{"formula": "Li2CdSnBr6", "sg": "No. 146", "xc": "r2SCAN+D3(BJ)", "remark": "doubtful: it includes the strain energy of another functional's geometry", "formation energy [eV per atom]": -1.40}